First-principles data

We ran GGA-PBEsol on WMn2Al [P4/mmm, no. 123] (remark: doubtful) and found that its net spin moment is 0.17 Bohr magnetons per atom.

When NpRh2Ge2 [I4/mmm, no. 139] (uniaxial [001] strain of +1.5%) is calculated with HSE, the net spin moment is 0.85 Bohr magnetons per atom.

We ran r²SCAN on Mn4N3 [I4/mmm, no. 139] and found that its net spin moment is 1.66 Bohr magnetons per atom.

We ran HSEsol on VPt2Te6 [P-3m1, no. 164] and found that its net spin moment is 0.19 Bohr magnetons per atom.